compound	system	method	remark	result
MeSH adsorbed on bare Ru(0001)	not dissociated, surface concentration 0.99E14 cm-2	RPBE	at best metastable, as a reacted form is lower in r2SCAN+rVV10	minimum S-Ru distance between adsorbate S and surface Ru 2.35 Å
MeSH adsorbed on bare RuAl(110)	not dissociated, surface concentration 1.00E14 cm-2	rev-vdW-DF2	at best metastable, as a reacted form is lower in r2SCAN+rVV10	minimum S-Ru distance between adsorbate S and surface Ru 2.32 Å
PhSH adsorbed on bare RuO2(110)	not dissociated, surface concentration 0.85E14 cm-2	r2SCAN+rVV10	the slab's magnetism is unchecked; the slab's magnetism is probably much exaggerated; at best metastable, as a reacted form is lower in r2SCAN+rVV10	minimum S-Ru distance between adsorbate S and surface Ru 2.46 Å; shortest S-H···O hydrogen bond length, from adsorbate H to acceptor O 1.99 Å; largest S-H bond length change, adsorbed minus free molecule 0.026 Å; largest S-C bond length change, adsorbed minus free molecule 0.013 Å; largest Δd(C-C) on adsorption 0.010 Å